W (space group Im-3m), Ti on W's site at the coherent twin boundary on (112) by PBEsol on r2SCAN geometries (remark: not checked against measurements) → E_seg at the site nearest the fault plane, negative for binding 0.144 eV
elementary step C2H2* + * → CHC* + H* on Mo(321) by rev-vdW-DF2 → length of the breaking C-H bond in the transition state 1.55 angstrom, ν‡ (magnitude of the imaginary frequency, fixed slab) 1006 cm⁻¹, Bader charge on the adsorbate in the transition state (net) -1.46 e, ZPVE correction to the forward barrier height -0.17 eV
nickel oxide NiO (space group R-3m) by r2SCAN+rVV10//rev-vdW-DF2 (remark: not checked against measurements; open d shells are described poorly without a U) → enthalpy of formation at 298 K from solid Ni and O2 gas at 1 bar (harmonic approximation) -1.253 eV atom⁻¹
an isolated pair of neutral Na and P atoms, lowest electronic state found, spin-unrestricted by scalar-relativistic r2SCAN → expectation value of S² at a separation of 0.8 Å 0.00, expectation value of S² at a separation of 0.9 Å 0.00, expectation value of S² at a separation of 1 Å 0.00, expectation value of S² at a separation of 1.1 Å 0.00, expectation value of S² at a separation of 1.2 Å 0.00, expectation value of S² at a separation of 1.3 Å 0.00